{"formula": "CCC(CH3)CO(ads) → CCC(CH2)CO(ads) + H(ads) on the Ru(10-15) surface", "xc": "harmonic transition-state theory on optB88-vdW//rev-vdW-DF2", "remark": "the same calculation in rev-vdW-DF2 missed its lab check on barriers", "log10 of the forward rate constant in s⁻¹ (200 °C)": 4.1, "log10 of the forward rate constant in s⁻¹ (300 °C)": 5.6, "log10 of the forward rate constant in s⁻¹ (400 °C)": 6.7, "log10 of the backward rate constant in s⁻¹ (300 °C, per site at unit coverages)": 5.4}